Computed values

AM05 run on ordered MgS0.4Se0.4Te0.2 (space group #160) finished: heat of formation = -1.14 eV per atom
LDA run on Ca4Mg (space group #87) finished: heat of formation = -0.04 eV per atom
PBEsol run on BaCuBSe3 (space group #12) finished: heat of formation = -0.71 eV per atom
r²SCAN run on Sr2OsRuFe2Si4 (space group #21) (remark: not the ground state) finished: heat of formation = -0.45 eV per atom